DFT results

Formula, Space group, Case, Method, Remark, Result
hexagonal La2O2S, P-3m1, +1.5% biaxial strain in the (0001) plane, LDA, without LO-TO splitting, ω_max(Γ) 422 cm^-1
Ca3N3V, Cmcm, -, PBEsol, doubtful, orientationally averaged effective hole mass (harmonic average) 1.064 m_0
Hf2CN, C2/m, -, PBEsol, -, ΔHf -1.6 eV/atom
PdMn2B, Cmcm, -, PET-OMat-S (machine-learned potential), not the ground state; without LO-TO splitting, ω_max(Γ) 521 cm^-1